BaCu2SnS3Se (P1) by PBEsol+D3(BJ) => conduction-band effective mass 0.26 mₑ
Mg4SSe2Te (C2/m) by LDA (remark: doubtful) => conduction-band effective mass 0.27 mₑ
CsLiTe (P4/nmm) by LDA (remark: doubtful) => conduction-band effective mass 0.72 mₑ
Cu2Al2STe3 (C2) by mBEEF => conduction-band effective mass 0.21 mₑ
InAsS3 (C2/m) by TASK => conduction-band effective mass 0.61 mₑ
Ba2MgO2I2 (I4/mmm) by r²SCAN => conduction-band effective mass 1.38 mₑ
NaBa2CsCl6 (R3) by r²SCAN => conduction-band effective mass 0.47 mₑ
anti-Ruddlesden-Popper Sr4Sb2O (I4/mmm) by PBEsol => conduction-band effective mass 0.20 mₑ
MgCd2ZnSe4 (Amm2) by r²SCAN => conduction-band effective mass 0.13 mₑ
Ca2C3 (Pnnm) by PBEsol+D3(BJ) => conduction-band effective mass 0.68 mₑ
BaTlO6I (P312) by WC => conduction-band effective mass 0.45 mₑ
BaYBS4 (C2/m) by EV93 => conduction-band effective mass 0.75 mₑ
ZnInPS (R3m) by TASK => conduction-band effective mass 0.20 mₑ
TiSHI (R3m) by r²SCAN => conduction-band effective mass 1.25 mₑ
Li2BeSnSe4 (I-4) by LDA => conduction-band effective mass 0.27 mₑ
YLuV2O8 (I-4) by PBEsol => conduction-band effective mass 2.47 mₑ
CaSiF6 (R-3) by r²SCAN => conduction-band effective mass 0.59 mₑ
ZrTiHfS6 (Cm) by rVV10 (remark: doubtful) => conduction-band effective mass 0.78 mₑ
Ga4AlAs5 (I-4) by HISS => conduction-band effective mass 0.09 mₑ
ScGaO3 (Pcca) by PBEsol => conduction-band effective mass 0.45 mₑ
Ba3Sr3As2PBr3 (Cm) by PBEsol+D3(BJ) (remark: doubtful) => conduction-band effective mass 0.40 mₑ
GeHfN2O (Cm) by r²SCAN => conduction-band effective mass 0.43 mₑ
MgSc2HfO6 (R-3) by HSE06 => conduction-band effective mass 2.35 mₑ
Al2S2Te (I4_1md) by r²SCAN => conduction-band effective mass 0.50 mₑ
Pb3Hf2SnO9 (P3m1) by r²SCAN => conduction-band effective mass 0.37 mₑ
ScZn3AlO6 (R3m) by GAM => conduction-band effective mass 0.36 mₑ
Pb2MgS2Se (I4/mmm) by r²SCAN => conduction-band effective mass 0.28 mₑ
Ba2SrV2O8 (R-3m) by r²SCAN => conduction-band effective mass 2.03 mₑ
Sc2Hf2O7 (C2/m) by BLYP => conduction-band effective mass 1.91 mₑ
LiMgZrAu (F-43m) by SCAN+rVV10 => conduction-band effective mass 0.49 mₑ
Be2Zn2STe3 (P-4m2) by PBEsol => conduction-band effective mass 0.20 mₑ
ScSbO4 (Cmmm) by WC => conduction-band effective mass 0.34 mₑ